Computed values

C8H6N2O2Te4 [P-1, No. 2], 1.5 GPa | BEEF-vdW | volume: 14 Å³ per atom
Ti3Au3Zn3Al2Ga [P-1, No. 2], P-1 chemical order, 44% hetero-pairs | r2SCAN | formation energy per atom: -0.4 eV per atom